Simulation summary

Within PET-OMat-S (machine-learned potential), LiVCoAl (F-43m) ((001) in-plane biaxial strain of +1.2%) is found to have a strain energy of 2.617 meV/atom and an average in-plane stress (tensile positive) of 2.872 GPa. Within PET-MAD-S 1.6 (machine-learned potential), wurtzite silicon carbide (+0.5% [11-20] uniaxial strain) is found to have a strain energy of 0.330 meV/atom and a longitudinal stress in uniaxial tension (+) or compression (−) of 2.094 GPa. SrRhSn (P4/nmm) (+2% [110] uniaxial strain) was studied in MACE-MPA-0 (machine-learned potential), where its strain energy equals 1.595 meV/atom and its longitudinal stress in uniaxial tension (+) or compression (−) equals 0.928 GPa. InAl3N4 (P3m1) ((0001) in-plane biaxial strain of +2.4%) was studied in r²SCAN, where its strain energy equals 15.33 meV/atom and its average in-plane stress (tensile positive) equals 8.600 GPa.